{"compound": "ZrHf2SSe5", "space_group": "P3m1", "system": "fixed Hf2TiSSe5 cell", "method": "r²SCAN+rVV10", "calculated VBM–CBM gap [eV]": 0.36}
{"compound": "cesium calcium phosphide (CsCaP)", "space_group": "P4/nmm", "system": "under an applied pressure of 4 GPa", "method": "MS-PBEl", "calculated VBM–CBM gap [eV]": 1.98}